LAK on r²SCAN geometries run on amorphous InGaZnO4 generated with a cooling rate of 3 K/ps, O atom (bonded to 1 In, 1 Ga and 2 Zn at 1.98 to 2.22 Å), no defects, quench #7 (remark: such values missed their lab check; a learned potential made the glass) finished: oxygen-17 quadrupolar coupling C_Q = 2.25 MHz